SevenNet-l3i5 (machine-learned potential) run on Ag₃La₂Si (Pmm2) (remark: without LO-TO splitting) finished: highest zone-center phonon = 237 cm-1
Stillinger-Weber (force field) run on ZnHg₂Cd₂Se₅ (Imm2) (remark: without LO-TO splitting) finished: highest zone-center phonon = 303 cm-1
r2SCAN run on Cu₈Co (I4/mmm) (remark: without LO-TO splitting) finished: highest zone-center phonon = 241 cm-1
PBEsol run on Al2Si2O7 (C2/m) (remark: without LO-TO splitting) finished: highest zone-center phonon = 1216 cm-1